DFT results

With DFT (LDA), we obtain for tetragonal BiAlO2Te (space group I4mm, #107) a N(E) within ~0.2 eV of E_F of 0.090 states/eV per atom.
Calculations on Ge3SiO8 (space group P2) (-2.25% biaxial strain in the (100) plane, other dimensions held) with rigid-ion Morse (force field) yield a strain energy per atom of 20.54 meV per atom and a direction-averaged in-plane stress σ_ip (positive for tension) of -16.94 GPa.
With DFT-PBEsol, we obtain for rutile GeO2 (space group P42/mnm) (-2.4% uniaxial strain along [001]) a lattice parameter a of 4.465 angstrom, a unit-cell parameter c of 2.818 angstrom, a mass density of 6.186 g cm⁻³, an average nearest-neighbor distance ⟨d_NN⟩ of 1.865 angstrom, a shortest bond length from O to its first coordination sphere of 1.865 angstrom and a maximum first-shell O–neighbour separation r_max of 1.935 angstrom. In the lab, unstrained GeO2 (rutile, P42/mnm) shows a = 4.39, c = 2.86 Å. In the lab, unstrained GeO2 (α, tetragonal, P42/mnm) shows a density of 6.239 g/cm³ (293 K).
Calculations on cubic Co2VSi (space group Fm-3m, #225) with DFT-PBEsol yield a magnetic moment of 0.7 μB/atom.
Calculations on tetragonal Ni4AgAuSn2 (space group P4/mmm, #123) (+0.75% biaxial strain in the (001) plane) with DFT-PBE yield a lattice parameter a of 4.407 angstrom, a unit-cell parameter c of 6.134 angstrom, a mass density of 10.83 g cm⁻³, an average nearest-neighbor distance ⟨d_NN⟩ of 2.683 angstrom, a shortest bond length from Ni to its first coordination sphere of 2.680 angstrom and a maximum first-shell Ni–neighbour separation r_max of 2.689 angstrom.
Calculations on monoclinic Sc2GaAl3N6 (space group Cm, #8) (-2% biaxial strain in the (100) plane) with DFT-PBE yield a maximum first-shell Al–neighbour separation r_max of 2.176 angstrom and an out-of-plane strain normal to (100) of 0.876 %.
With DFT (LDA), we obtain for HfPtSe4 (space group P21/m) a harmonic mean of the directional hole effective masses of 0.582 m_0.
Calculations on trigonal Mg4S2SeTe (space group P3m1, #156) with DFT-PBEsol yield a volume per atom of 26 Å³/atom.
Calculations on Sn3Si3C4Ge2 (space group P3m1) (at 20 GPa) with DFT-PBE yield a lattice parameter a of 3.173 angstrom, a unit-cell parameter c of 19.73 angstrom, a mass density of 6.115 g cm⁻³ and an average nearest-neighbor distance ⟨d_NN⟩ of 2.058 angstrom.
Calculations on trigonal CdZnSeTe (space group P3m1, #156) with PET-OMat-S (machine-learned potential) yield a wavenumber of the lowest-lying optical phonon at the Brillouin zone centre (negative if imaginary) of 37.76 cm⁻¹.
With r²SCAN+rVV10, we obtain for orthorhombic CsFeS2 (space group Immm, #71) (+0.5% uniaxial strain along [010]) a harmonic mean of the directional hole effective masses of 1.357 m_0 and a maximum site-projected spin moment of 3.267 Bohr magnetons.
Calculations on tetragonal In2GaP3 (space group I-4m2, #119) (-2% biaxial strain in the (110) plane) with PET-MAD-S 1.6 (machine-learned potential) (remark: without LO-TO splitting) yield a top zone-centre optical mode of 349 cm⁻¹.
With PBE+U, we obtain for tetragonal CrNbO4 (space group I4_1md, #109) a volume per atom of 11 Å³/atom.
Calculations on tetragonal In2GaScN4 (space group I-4, #82) (+2.4% biaxial strain in the (100) plane) with DFT-PBEsol yield a volume per atom of 14 Å³/atom.
Calculations on orthorhombic HfSnO4 (space group Pmma, #51) (-4.5% biaxial strain in the (100) plane) with DFT-r2SCAN yield a lattice parameter a of 4.126 angstrom, a lattice parameter b of 6.166 angstrom, a unit-cell parameter c of 9.023 angstrom, a mass density of 5.225 g cm⁻³, an average nearest-neighbor distance ⟨d_NN⟩ of 1.918 angstrom and a shortest bond length from Sn to its first coordination sphere of 1.871 angstrom.
With PET-OMAD-S+D3(BJ) (machine-learned potential), we obtain for trigonal Ga4TeSe3 (space group P-3m1, #164) (P-3m1 order with 17% unlike pairs) a Hill-averaged shear modulus G_H of 21.56 GPa, an E_Hill of 54.41 GPa, an elastic constant C11 of 88.61 GPa, an elastic constant C12 of 26.69 GPa, an elastic constant C13 of 15.04 GPa and an elastic constant C33 of 60.82 GPa.